First-principles data

crystal	symmetry	case	method	mean distance to the nearest neighbour [Å]	distance between the film's outermost nuclei [Å]	shortest distance between two atoms [Å]
Ga₃Al₂As₃Sb₂	#8	(010) facet, 4.1 Å thick layer	HSE	2.444	3.067	2.390